DFT results

1. CTa2 [P-3m1, no. 164], Fe_i diffusion: DFT (r2SCAN) (remark: not checked against measurements) migration barrier (within the (001) plane) 2.83 eV, upper bound on the migration barrier (in all three dimensions) 3.93 eV, solution energy at the highest saddle (against bulk Fe) 7.41 eV